gas-phase reaction Mo(OiPr)6 → MoH(OiPr)5 + Me2CO / ωB97M(2)//PBE0-D3(BJ) (remark: not checked against measurements) / activation enthalpy at 298 K (one step): 177.7 kJ/mol
gas-phase reaction Ti(NEt2)4 + H2 → TiH(NEt2)3 + HNEt2 / r²SCAN-D4//PBE0-D3(BJ) (remark: not checked against measurements) / activation enthalpy at 298 K (one step, from separated reactants): 103.2 kJ/mol
gas-phase reaction Zn(dmap)2 + H2O → Zn(OH)(dmap) + Hdmap, dmap: 1-dimethylamino-2-propoxo / ωB97M-V//PBE0-D3(BJ) (remark: not checked against measurements; the saddle lies below the separated products; the reactants first form a complex; the barrier from the reactants' complex may be much higher) / activation enthalpy at 298 K (one step, from separated reactants): -29.3 kJ/mol / Gibbs energy of activation at 298 K and 1 bar (one step, from separated reactants): 18 kJ/mol / Gibbs energy of activation at 500 K and 1 bar (one step, from separated reactants): 51 kJ/mol / Gibbs energy of activation at 700 K and 1 bar (one step, from separated reactants): 83 kJ/mol
the gas-phase reaction SiEt4 + H2S → SiEt3(SH) + C2H6 / ωB97M-V//PBE0-D3(BJ) (remark: not checked against measurements; the barrier from the reactants' complex may be much higher) / activation enthalpy at 298 K (one step, from separated reactants): 207.5 kJ/mol / Gibbs energy of activation at 298 K and 1 bar (one step, from separated reactants): 252 kJ/mol / Gibbs energy of activation at 500 K and 1 bar (one step, from separated reactants): 281 kJ/mol / Gibbs energy of activation at 700 K and 1 bar (one step, from separated reactants): 310 kJ/mol
the gas-phase protolysis SiH4 + HCl → SiH3Cl + H2 / CCSD(T)//ωB97X-D3(BJ) (remark: the same calculation in ωB97M-V missed its lab check on activation energies) / activation enthalpy at 298 K (from separated reactants, singlet path): 164.8 kJ/mol
gas-phase reaction BMe2(NEt2) → BHMe2 + EtN=CHMe / PBE0-D3(BJ) (remark: not checked against measurements) / activation enthalpy at 298 K (one step): 229.6 kJ/mol / activation entropy at 298 K and 1 bar (one step): -5 J/(mol K)
gas-phase reaction Ga(NMe2)3 + H2S → Ga(NMe2)2(SH) + HNMe2 / ωB97M(2)//PBE0-D3(BJ) (remark: not checked against measurements; the reactants first form a complex; the barrier from the reactants' complex may be much higher) / activation enthalpy at 298 K (one step, from separated reactants): -1.2 kJ/mol
gas-phase reaction InEtCl2 → InHCl2 + C2H4 / r²SCAN-D4//PBE0-D3(BJ) (remark: not checked against measurements) / activation enthalpy at 298 K (one step): 195.8 kJ/mol
the gas-phase abstraction ScCl3 + H → ScCl2 + HCl / r²SCAN-D4//ωB97X-D3(BJ) (remark: the same calculation in ωB97M-V missed its lab check on activation energies; the saddle lies below the separated products) / activation enthalpy at 298 K (from separated reactants, doublet path): 8.4 kJ/mol
addition MoO2Cl2(g) + H2O(g) → MoO(OH)2Cl2(g) / ωB97M-V//ωB97X-D3(BJ) (remark: not checked against measurements) / activation enthalpy at 298 K (from separated reactants, singlet path): 75.7 kJ/mol
gas-phase reaction H2O + Si(CH3)(OSiH3)3 → CH4 + Si(OH)(OSiH3)3, second reactant: a molecular model of a methyl; surface modeled: a low-k organosilicate / r²SCAN-D4//ωB97X-D3(BJ) (remark: not checked against measurements) / activation enthalpy at 298 K (from separated reactants, singlet path): 152.8 kJ/mol
the gas-phase reaction RuCpEt(CO)2 + NH3 → RuEt(NH2)(CO)2 + CpH / CCSD(T)//ωB97M-V (remark: not checked against measurements; the saddle lies below the separated products; the barrier from the reactants' complex may be much higher) / activation enthalpy at 298 K (one step, from separated reactants): 171.3 kJ/mol
the gas-phase reaction Zn(OMe)2 → ZnH(OMe) + HCHO / ωB97M(2)//PBE0-D3(BJ) (remark: not checked against measurements) / activation enthalpy at 298 K (one step): 158.9 kJ/mol
gas-phase reaction TiCl3(OiPr) → TiHCl3 + Me2CO / CCSD(T)//PBE0-D3(BJ) (remark: not checked against measurements; the saddle lies below the separated products; a structure keeps a stray imaginary mode) / activation enthalpy at 298 K (one step): 210.9 kJ/mol
gas-phase reaction Si(tBu)4 → SiH(tBu)3 + Me2C=CH2 / ωB97M-V//PBE0-D3(BJ) (remark: not checked against measurements) / activation enthalpy at 298 K (one step): 384.5 kJ/mol / Gibbs energy of activation at 298 K and 1 bar (one step): 373 kJ/mol / Gibbs energy of activation at 500 K and 1 bar (one step): 368 kJ/mol / Gibbs energy of activation at 700 K and 1 bar (one step): 363 kJ/mol
gas-phase protolysis CoCp2 + CH3OH → Co(CH3O)Cp + CpH / r²SCAN-D4//ωB97X-D3(BJ) (remark: the same calculation in ωB97M-V missed its lab check on activation energies; the saddle lies below the separated products) / activation enthalpy at 298 K (from separated reactants, quartet path): 89.9 kJ/mol
vapor-phase oxidative addition (OA) step PtCl2(CO)2 + SiH4 → PtH(SiH3)Cl2(CO)2 / CCSD(T)//ωB97X-D3(BJ) (remark: the same calculation in ωB97M-V missed its lab check on activation energies; its basis overbinds saddles with such heavy atoms, so the barrier is probably too low) / activation enthalpy at 298 K (from separated reactants, singlet path): 87.4 kJ/mol
gas-phase reaction Ti(OEt)4 + H2 → TiH(OEt)3 + EtOH / ωB97M-V//PBE0-D3(BJ) (remark: not checked against measurements) / activation enthalpy at 298 K (one step, from separated reactants): 138.2 kJ/mol / Gibbs energy of activation at 298 K and 1 bar (one step, from separated reactants): 179 kJ/mol / Gibbs energy of activation at 500 K and 1 bar (one step, from separated reactants): 205 kJ/mol / Gibbs energy of activation at 700 K and 1 bar (one step, from separated reactants): 232 kJ/mol
gas-phase reaction SiH2Cl2 + N2H4 → SiHCl2NHNH2 + H2 / CCSD(T)//ωB97X-D3(BJ) (remark: the same calculation in ωB97M-V missed its lab check on activation energies) / activation enthalpy at 298 K (from separated reactants, singlet path): 135.0 kJ/mol
protonolysis channel of the gas-phase MoCl5 + CH3CH(CH3)OH reaction leading to Mo(CH3CH(CH3)O)Cl4 + HCl / r²SCAN-D4//ωB97X-D3(BJ) (remark: the same calculation in ωB97M-V missed its lab check on activation energies) / activation enthalpy at 298 K (from separated reactants, doublet path): -22.2 kJ/mol
gas-phase reaction IrCl(CO)2 + NH3 → Ir(NH2)(CO)2 + HCl / r²SCAN-D4//PBE0-D3(BJ) (remark: not checked against measurements; the saddle lies below the separated products; a lower saddle may have been missed; the barrier from the reactants' complex may be much higher) / activation enthalpy at 298 K (one step, from separated reactants): 41.6 kJ/mol
gas-phase reaction WHCl3 → WCl2 + HCl / CCSD(T)//PBE0-D3(BJ) (remark: not checked against measurements; the products need a change of spin) / activation enthalpy at 298 K (one step): 299.5 kJ/mol
gas-phase reaction Al(dmap)I2 → Al(CH3N(CH2)CH3)I2 + CH3CHO, dmap: 1-dimethylamino-2-propoxide / optB88-vdW//PBE0-D3(BJ) (remark: the same calculation in ωB97M-V missed its lab check on main-group barriers; the saddle lies below the separated products) / activation enthalpy at 298 K (one step): 238.0 kJ/mol
protonolysis channel of the gas-phase Zn(C2H5)2 + CH3CH(CH3)OH reaction leading to Zn(CH3CH(CH3)O)(C2H5) + C2H6 / ωB97M-V//ωB97X-D3(BJ) (remark: this method missed its lab check on activation energies) / activation enthalpy at 298 K (from separated reactants, singlet path): 57.3 kJ/mol
gas-phase reaction Hf(CH3)2Cp2 → Hf(cyclo[CCHCHCHCH])(CH3)Cp + CH4 / r²SCAN-D4//PBE0-D3(BJ) (remark: the same calculation in ωB97M-V missed its lab check on main-group barriers) / activation enthalpy at 298 K (one step): 228.0 kJ/mol
gas-phase reaction Hf(CH3O)3Cp + SiH3OH → Hf(OSiH3)(CH3O)3 + CpH, second reactant: a molecular model of a lone silanol, in its smallest model; surface modeled: silica / ωB97M-V//ωB97X-D3(BJ) (remark: not checked against measurements) / activation enthalpy at 298 K (from separated reactants, singlet path): 42.9 kJ/mol
abstraction reaction Ni(dmap)2(g) + H(g) → Ni(CH3N(CH2)CH2CH(CH3)O)(dmap)(g) + H2(g), dmap: 1-dimethylamino-2-propoxide / ωB97M-V//ωB97X-D3(BJ) (remark: this method missed its lab check on activation energies; spin-contaminated) / activation enthalpy at 298 K (from separated reactants, doublet path): 29.1 kJ/mol
gas-phase reaction GaH2(tBu) → GaH3 + Me2C=CH2 / CCSD(T)//PBE0-D3(BJ) (remark: the same calculation in ωB97M-V missed its lab check) / activation enthalpy at 298 K (one step): 135.1 kJ/mol
gas-phase reaction PH2(CF3) → PH + CHF3 / CCSD(T)//ωB97M-V (remark: not checked against measurements; the products need a change of spin) / activation enthalpy at 298 K (one step): 303.6 kJ/mol
gas-phase reaction TaBr5 + H2 → TaHBr4 + HBr / ωB97M(2)//PBE0-D3(BJ) (remark: not checked against measurements) / activation enthalpy at 298 K (one step, from separated reactants): 110.7 kJ/mol
gas-phase reaction CoCp2 + H2 → CoCpH + CpH / PBE0-D3(BJ) (remark: not checked against measurements; the saddle lies below the separated products; a ground state's spin is unsure; the products need a change of spin; oxidative addition wasn't searched) / activation enthalpy at 298 K (one step, from separated reactants): 133.3 kJ/mol / activation entropy at 298 K and 1 bar (one step, from separated reactants): -105 J/(mol K)
gas-phase reaction ZnMe(NMe2) → ZnHMe + MeN=CH2 / CCSD(T)//PBE0-D3(BJ) (remark: not checked against measurements) / activation enthalpy at 298 K (one step): 172.9 kJ/mol